According to HSE06-D3(BJ)//r²SCAN+rVV10, the etch step (*O)SiF3 + HF(g) → *OH + SiF4(g) (HF breaking the last Si-O back bond; once the site has reacted with 2 HF) on α-quartz SiO$_{2}$(10-10) with 7.6 × 10¹⁴ vicinal silanols cm⁻² (in-plane cell area of 1.31 nm²) (remark: not checked against measurements) has an adsorption energy before reaction (negative if bound) of -0.56 eV, a reaction energy (from the separated reactants to the separated products) of -0.19 eV, a reaction energy (from the separated reactants to the adsorbed products, before desorption) of -0.48 eV and a desorption energy of the gaseous product of 0.28 eV.

At the r²SCAN+rVV10 level, the reaction O-H* + Si2Cl6 → O-Si(SiCl3)Cl2* + HCl (first ligand exchange; SiCl3 = trichlorosilyl) on hydroxylated wz-ZnO ((10-10)) with surface densities of 3.0 terminal OH, 3.0 bridging OH and 3.0 H$_{2}$O per nm² (surface supercell of 1.34 nm²) shows a zero-point correction to the transition-state energy (relative to the separated reactants) of 0.01 eV and a zero-point correction to the reaction energy (from the separated reactants to the separated products) of -0.12 eV.

According to TASK, N on O's site with added H near the interface of amorphous Al2O3 on β-Ga2O3(-201) (β-Ga$_{2}$O$_{3}$, d = 3.3 Å from interface 1) (remark: one site in one model; shallow levels aren't counted; the passivant doesn't stay bonded at the defect; includes a wider rearrangement of the stack; a charge that is stable in HSE06 wasn't tried in r2SCAN; its depth differs with its charge) has a stable charge with the Fermi level at the VBM of β-Ga2O3 of 5 e and a stable charge with the Fermi level at the CBM of β-Ga2O3 of 0.00 e.

At the optB88-vdW//rev-vdW-DF2 level, the HI* → H* + I* step on Si-terminated NiSi$_{2}$(111) carrying a preadsorbed iodine density of 6.9 per nm² (A = 1.15 nm²) (remark: the same calculation in rev-vdW-DF2 missed its lab check on clean surfaces' barriers; the clean surface's value is doubtful) shows an energy of the transition state less that on the clean surface, both relative to the gas of 0.23 eV.

At the TASK on r²SCAN geometries level, Zn2SnO4 (P4122) with Zr on 12.5% of the Sn sites (1.5×10²¹ cm⁻³) (periodic array of neutral dopants, at the undoped r2SCAN lattice, no spin-orbit coupling) (remark: not checked against measurements) shows a dopant scattering potential for electrons (rms matrix element times cell volume, between states 0.81 Å⁻¹ apart and 1.69 eV from the band edge) of 54 eV Å³.

At the r²SCAN on HSE06 geometries level, the vacancy–fluorine complex (VSi–FO) in zircon (ZrSiO$_{4}$) (charge 0, spin 1/2, about Cs symmetry, nucleus: Si with 4 O at 1.62 to 1.63 Å, 3.38 Å from the atom with the most spin) (remark: the isotropic part lacks core polarization) shows an isotropic ²⁹Si hyperfine coupling a of 0.28 MHz and an axial ²⁹Si hyperfine coupling b (A∥ = a + 2b) of -0.38 MHz.

At the harmonic transition-state theory on optB88-vdW//rev-vdW-DF2 level, the reaction MoO2I2* → MoOI2* + O* on Mo(321) precovered with 10.8 H per nm² (1.11 nm² cell) (remark: the same calculation in rev-vdW-DF2 missed its lab check on clean surfaces' barriers; the layer rearranges into a higher form than its reference, and a lower one may exist; it may split as it lands; may be too fast, as any rise to the separated fragments isn't counted) shows a log10 of the forward rate constant in s⁻¹ (200 °C) of 6.8, a log10 of the forward rate constant in s⁻¹ (300 °C) of 8.0 and a log10 of the forward rate constant in s⁻¹ (400 °C) of 8.8.

At the rev-vdW-DF2 level, CCHCHCHC adsorbed on Al-terminated D023-ZrAl3(110) shows a net Bader charge on the adsorbate of -3.35 e, a work function change on adsorption (one adsorbate per 1.47 nm²) of -0.14 eV and a highest harmonic wavenumber of the adsorbate of 3062 cm-1.

According to ωB97M-V/SMD//B3LYP-D4, the F⁻-mediated scission of Si-N in SiF$_{2}$-NH of ring SiF$_{2}$NH(SiH$_{2}$NH)$_{3}$ (cluster model for silicon nitride) in water (plus 3 explicit H2O, etchant conc. 1 M, proceeding associatively) (remark: this method missed its lab check) has an electronic energy of the third transition state relative to the separated reactants (Si-F forms) of -28.4 kJ/mol, an electronic energy of the fourth intermediate relative to the separated reactants (adduct) of -83.8 kJ/mol, an electronic energy of the fourth transition state relative to the separated reactants (Si-N breaks) of -58.2 kJ/mol and an electronic energy of the product complex relative to the separated reactants of -114.0 kJ/mol.

At the r²SCAN+rVV10 level, a 2-atom Rh cluster on bare RuO2(110) (lowest form found, unreacted with the surface) (remark: this method missed its lab check; the intact adatom is only metastable; the slab's magnetism may be an artefact) shows a binding energy per atom against isolated adatoms (positive if bound) of 0.47 eV and an energy to detach one atom as an isolated adatom of 0.93 eV.

At the r²SCAN level, β-Ga$_{2}$O$_{3}$:Re (C2/m) with [Re] = 1.6×10²¹ cm⁻³ (4.17% of the Ga sites) (periodic neutral doping, 6 O neighbour shell, cell fixed at the r2SCAN lattice of the undoped host, local symmetry m) (remark: not checked against measurements; dopant states pin the Fermi level, so the carrier count is an estimate) shows a change from spin-orbit coupling in the Fermi level's depth in the band (undoped host with as many electrons in rigid bands) of 0.000 eV.

According to r²SCAN on HSE06 geometries, the titanium–oxygen complex (TiSi–OC) in 4H-SiC (P6$_{3}$mc) (4H polytype, charge +1, spin 1/2, on the hexagonal site of C and the quasi-cubic site of Si, about Cs symmetry, nucleus: Ti with 3 C at 2.00 to 2.14 Å and 1 O at 2.13 Å, part of the defect and with the most spin) has a net spin on the atom (in its Voronoi cell) of 0.805 electrons.

According to r²SCAN, an In atom (bonded to 4 O and 1 H; to 5 O without the defect; 1.96 Å from the defect) at interstitial H (charge -1; as H on metal; nearest metals In at 1.9 Å, In at 2.0 Å, In at 2.9 Å, In at 3.3 Å and In at 3.4 Å) in amorphous In2O3 (remark: such values missed their lab check, which had only other elements; a learned potential made the glass; the structure isn't a minimum in HSE06; usually not the lowest form at this charge; the sign means little, as η is near 1) has a quadrupole coupling C_Q of ¹¹⁵In of 218 MHz and a field-gradient asymmetry η of 0.91.

According to r²SCAN+rVV10, polar orthorhombic (Pca21) Hf0.5Zr0.5O2 with Sc on 3.12% of the cation sites and F on 1.56% of the anion sites (stress-free, one quasi-random Zr16Hf15ScO63F cell) (remark: not checked against measurements) has a Hill bulk modulus of 219 GPa and a Hill shear modulus of 114 GPa.

At the r²SCAN level, nitrogen on the silicon site at the undissociated screw dislocation in Si (Fd-3m) (Burgers vector 1/2⟨110⟩, line along ⟨110⟩, core structure: glide set, reconstructed with a double period, one defect per 15.4 Å of line) shows a distance from N to its nearest atom (at the core, charge 0) of 1.80 Å, a Löwdin charge of N (at the core, charge 0) of -0.88 e, a Hirshfeld moment of N (at the core, charge 0) of 0.02 μB, a distance of its best site from the core's centre (charge 0) of 1.1 Å and an excess Voronoi volume of its best site in the clean core (charge 0) of 4.5 %.

According to r²SCAN+rVV10//rev-vdW-DF2, Al(C2H5)Cl2 adsorbed on Al/Ru-terminated RuAl(110) (remark: the same calculation in rev-vdW-DF2 missed its lab check; the slab's lower magnetic state isn't used) has an adsorption energy (negative if bound) of -2.69 eV and a formation energy (against Al(s), CH4(g), HCl(g) and H2(g)) of -3.36 eV.

At the PBEsol ΔSCF on HSE06 geometries level, a Ga atom (bonded to 1 O at 1.84 Å, 1 F at 1.87 Å and 2 As at 2.45 to 2.54 Å; bonded to the added F; 0.6 Å into the In0.5Ga0.5As from the interface) at a Ga dangling bond (backed by two As and one O) with added F (charge 0; at the interface) in a stack of cation-terminated In$_{0.5}$Ga$_{0.5}$As(001) capped with Al$_{2}$O$_{3}$ (remark: atoms' shifts narrowly missed their lab check; one small model of the interface; the alloy is an ordered stand-in) shows a core-level Ga 2p binding-energy shift (relative to the mean line inside the In0.5Ga0.5As without the defect) of -0.03 eV, an initial-state part of the Ga 2p shift (relative to the mean line inside the In0.5Ga0.5As without the defect) of -0.72 eV and a final-state (screening) part of the Ga 2p shift (relative to the mean line inside the In0.5Ga0.5As without the defect) of 0.69 eV.

At the ωB97M-V/SMD//B3LYP-D4 level, the intermediate in the aqueous cleavage of the Si-O bond of Si(OH)3-OB(OH)2 (a cluster model of borosilicate glass) by HO2⁻ (keeping its O-O bond) (3 further explicit waters, etchant at 1 mol/L, associative path; at this point: adduct) shows a Si-O Wiberg bond order (bond to the leaving group) of 0.54, an intrinsic atomic orbital charge on the central Si of 1.88 e and an intrinsic atomic orbital charge on the leaving O of -0.89 e.

According to DFT-LDA, tetragonal (P42/nmc) Hf0.25Zr0.75O2 with Al on 12.5% of the cation sites and compensating vacancies on 3.12% of the O sites (stress-free, one quasi-random Zr21Hf7Al4O62 cell) (remark: the same calculation in r2SCAN+rVV10 missed its lab check; the tetragonal cell is distorted, and is tetragonal only on average) has a mean static permittivity (at fixed strain) of 25.1, a lowest principal static permittivity (at fixed strain) of 21.6, a middle principal static permittivity (at fixed strain) of 25.4 and a highest principal static permittivity (at fixed strain) of 28.4.

At the optB88-vdW on rev-vdW-DF2 geometries level, an ordered monolayer of the sulfonic acid C8H18O3S (R-SO3H → RSO3* + ½ H2, R = octyl) on bare Rh(111) (4.6 molecules per nm², 2 per cell) (remark: this kind of calculation missed its lab check; such changes were mostly too negative; noisy by about 0.05 eV) shows a change in work function on coating of -1.46 eV.

According to HSE, the germanium–boron complex (GeSi–BSi) in beta-Si$_{3}$N$_{4}$ (P6$_{3}$/m) (charge 0, spin 1/2, about Cs symmetry, nucleus: Si with 4 N at 1.70 to 1.81 Å, 1.81 Å from the atom with the most spin) has a net spin on the atom (in its Voronoi cell) of 0.002 electrons, a net s spin on the atom (in its PAW sphere) of -0.003 electrons, a net p spin on the atom (in its PAW sphere) of -0.007 electrons and a net d spin on the atom (in its PAW sphere) of 0.005 electrons.

At the r²SCAN level, the calcium–carbon complex (CaAl–CAl) in alpha-Al$_{2}$O$_{3}$ (R-3c) (charge 0, atom: C with 3 O at 1.25 to 1.33 Å and 1 Ca at 2.99 Å, part of the defect) shows a Bader charge of C (ground state) of 2.33 e.

According to r²SCAN+rVV10, an arsenic interstitial (As$_{\mathrm{i}}$) in h-BN (remark: the spin is unsure; a lower state may be missing) has a unpaired electrons (charge -3) of 0.0.

According to ωB97X-D3(BJ), the transition state of the gas-phase protolysis Ti(OH)F3 + H2O → Ti(OH)2F2 + HF (singlet path) has a Ti-F distance (breaking bond) of 2.15 Å, a Ti-F Mayer bond order (breaking bond) of 0.41, a H-O distance (breaking bond) of 1.23 Å, a H-O Mayer bond order (breaking bond) of 0.42, a Ti-O distance (forming bond) of 1.96 Å and a Ti-O Mayer bond order (forming bond) of 0.69.

At the HSE06-D3(BJ)//r²SCAN+rVV10 level, the reaction N2H4 → NHNH2* + H* (dissociative adsorption) on clean anatase TiO$_{2}$ (101) surface (simulation cell of area 1.16 nm²) (remark: r2SCAN+rVV10 missed its lab check on barriers; a higher saddle may lie on the way) shows an activation barrier (from the adsorbed state) of 1.24 eV, a transition-state energy (relative to the separated reactants) of -0.18 eV and a reverse barrier of 0.27 eV.

At the r²SCAN with semicore states level, a Ga atom (bonded to 4 O at 1.84 to 1.88 Å) (the lower in coupling of 2 such) in amorphous Ga-Zn oxide (Ga:Zn = 5:1) (defect-free, quenched sample 3) (remark: such values missed their lab check; a learned potential made the glass) shows a quadrupole coupling C_Q of ⁷¹Ga of -9.2 MHz.

At the r²SCAN with half a core hole level, an O atom (neighbours Ga at 1.85 Å (which has 4 O), Ga at 1.91 Å (3 O), Zn at 1.94 Å (4 O); 3.21 Å from the defect) at an O vacancy (charge 0; the missing O was bonded to 3 Ga; nearest metals Ga at 1.4 Å, Ga at 1.7 Å, Ga at 2.4 Å, Zn at 3.4 Å and Zn at 3.7 Å) in amorphous Ga-Zn oxide (Ga:Zn = 1:2) (remark: such values missed their lab check; a learned potential made the glass; includes a lasting rearrangement of the glass) shows a shift of the onset of the O K-edge absorption (relative to the same atom without the defect) of -0.27 eV and a shift of the centroid of the O K-edge absorption (relative to the same atom without the defect) of 0.01 eV.

At the optB88-vdW//rev-vdW-DF2 level, Ir(CH$_{2}$CHCH$_{2}$)$_{3}$ adsorbed on CH$_{3}$C-precovered Ir(111) with 5.0 CH$_{3}$C per nm² (A = 1.61 nm²) (remark: the same calculation in rev-vdW-DF2 missed its lab check on clean surfaces) shows an adsorption energy (negative if bound) of -0.77 eV.

At the PBEsol on r²SCAN geometries level, V on Al's site in Ni2Al3 (P-3m1) (the lowest of the inequivalent sites, rich limits set by the pure elements or spontaneous vacancies, ignoring other compounds) (remark: not checked against measurements) shows a solution energy (Ni-rich, V from bulk V) of 0.65 eV and a solution energy (Al-rich, V from bulk V) of 1.69 eV.

According to r²SCAN, the copper–lanthanum complex (Cu$_{\mathrm{i}}$–La$_{\mathrm{Hf}}$) in monoclinic HfO$_{2}$ (P2$_{1}$/c) (q = 0) (remark: such values missed their lab check) has an initial-state O 1s binding-energy shift from the perfect crystal (one atom 1.6 Å from the defect's centre, the lower in value of 2 sorts there) of 0.00 eV, an initial-state O 1s binding-energy shift from the perfect crystal (one atom 1.6 Å from the defect's centre, the higher in value of 2 sorts there) of 0.30 eV, an initial-state O 1s binding-energy shift from the perfect crystal (one atom 2.4 Å from the defect's centre) of -0.24 eV, an initial-state O 1s binding-energy shift from the perfect crystal (one atom 2.6 Å from the defect's centre) of -0.22 eV, an initial-state O 1s binding-energy shift from the perfect crystal (one atom 2.7 Å from the defect's centre) of 0.44 eV and an initial-state O 1s binding-energy shift from the perfect crystal (one atom 3.2 Å from the defect's centre, the lower in value of 2 sorts there) of -0.23 eV.

According to harmonic transition-state theory on RPBE//rev-vdW-DF2, cleavage of RuO$_{4}$* into RuO$_{3}$* and O* on CsCl-structured RuSi(110) with Ru/Si termination and 4.1 preadsorbed I per nm² (A = 0.97 nm²) (remark: the surface itself rearranges; the layer rearranges into a higher form than its reference, and a lower one may exist; an earlier saddle may be higher; may be too fast, as any rise to the separated fragments isn't counted) has a log10 of the forward rate constant in s⁻¹ (200 °C) of 13.0, a log10 of the forward rate constant in s⁻¹ (300 °C) of 13.1, a log10 of the forward rate constant in s⁻¹ (400 °C) of 13.1 and a log10 of the reaction probability per collision from the gas (300 °C, if the layer doesn't block it) of 0.0.

According to HSE06 on r²SCAN geometries, an O atom (bonded to 1 Ga and 3 Zn; 2.79 Å from the defect) at an O vacancy holding two H (charge +2; as one H on metal and a hydroxyl; the missing O was bonded to 4 Zn; nearest metals Zn at 1.9 Å, Zn at 1.9 Å, Zn at 2.3 Å, Zn at 2.9 Å and Zn at 3.1 Å) in amorphous Ga-Zn oxide (Ga:Zn = 1:5) (remark: such values missed their lab check; a learned potential made the glass) has a quadrupole coupling C_Q of ¹⁷O of 4.66 MHz.